Q: What does PBEsol on rescaled r²SCAN geometries give for C at a vacancy trap site in Hf (space group P6_3/mmc, No. 194) (vacancies in equilibrium, under 1 bar each of CH4 and H2, if no compound forms) (remark: not checked against measurements; a site further from the vacancy may bind it more)?
A: The log10 of the equilibrium concentration of dissolved C in atoms per host atom at 100 °C is -14.6 and the log10 of the equilibrium concentration of dissolved C in atoms per host atom at 400 °C is -5.4.